Ba2Li6In in P-3m1 | PBEsol (remark: doubtful: the k-mesh, or the interpolation on it, may be too coarse) | average DOS within approximately ±0.2 eV of the Fermi level 0.617 states/eV per atom
Lu2Ir5B4 in Fmmm | PET-OMat-S (machine-learned potential) | bulk elastic modulus 221 GPa
rhombohedral ZnAlPSe in R3m, No. 160 | WC | hole effective mass (harmonic mean over directions) 0.295 m₀ | VRH shear modulus G 37.30 GPa | Young's modulus (Voigt–Reuss–Hill average) 95.64 GPa | C11 130.4 GPa | C12 48.48 GPa
tetragonal DyCu2Si2 (dysprosium copper silicide) in I4/mmm, No. 139, +1% uniaxial strain along [001] | SevenNet-l3i5 (machine-learned potential) | volume per atom 15.8 Å3/atom